film of Ag on CdSe(10-10)
functional: r2SCAN with HSE06 band edges
remark: this method failed a lab check: a barrier's change between two contacts on one III–V crystal; this method failed a lab check: a barrier's change between two nitrides or other such compounds on Si or Ge
Schottky barrier Φn: 0.02 eV
Schottky barrier Φp: 1.39 eV
measured: Ag on CdSe: Schottky barrier for electrons = 0.43 eV (300 K, vacuum cleaved, photoresponse)

film of CaSO4(010) on RuIn3(001)
functional: r2SCAN+rVV10
interfacial work of separation: 0.37 J/m^2
minimum distance across the interface d_min: 2.55 angstrom
interfacial dipole energy: -0.20 eV

Sn(100) on YAlO3(001) (orthorhombic perovskite structure)
functional: r2SCAN+rVV10
remark: this method failed a lab check: a work of adhesion's change between two substrates
interfacial work of separation: 0.87 J/m^2
work of adhesion (capped at twice the metal surface energy): 0.87 J/m^2

film of YPt3(110) on In6S7(100)
functional: r2SCAN+rVV10
remark: this method failed a lab check: work of separation
interfacial work of separation: 2.48 J/m^2

InPS4(100) with a SrNb4O6(001) overlayer
functional: r2SCAN+rVV10 with HSE06 band edges
remark: this method failed a lab check: a barrier's change between two metals on one substrate
Schottky barrier Φn: 1.97 eV
Schottky barrier Φp: 1.50 eV

film of Si(110) on Sr3BiN(110)
functional: r2SCAN+rVV10
interfacial work of separation: 1.37 J/m^2
minimum distance across the interface d_min: 2.64 angstrom
interfacial dipole energy: 3.38 eV

2D heterostructure W0.75Mo0.25S2/MoTe2
functional: HSE06 with r2SCAN's spin-orbit shift
calculated band gap of MoTe2: 1.367 eV
calculated band gap of W0.75Mo0.25S2: 2.048 eV

2D heterostructure PtSTe/ZrSSe
functional: r2SCAN+rVV10 with HSE06 band edges
remark: unreliable, as it has next to no gap; this method failed a lab check: barrier for holes
VBO (ZrSSe relative to PtSTe): -1.114 eV